Computed values

ZrCo2P2 (P-3m1, no. 164), at 4.5 GPa; HSE06; calculated band gap Eg 0.00 eV
MgBeZn2O4 (I-42m, no. 121); QSGW; calculated band gap Eg 5.72 eV